DFT results

| crystal | symmetry | theory | remark | enthalpy of mixing ΔH_mix from the I4/mmm end members Ta₃Pd₂ and V₃Pd₂ [meV/atom] |
|---|---|---|---|---|
| Ta5VPd4 | Cmmm | rev-vdW-DF2 | doubtful: it includes the strain energy of another functional's geometry | 2.777 |